DFT results

SrCaF4 (P4/mmm) by LDA => volume 13.8 Å³/atom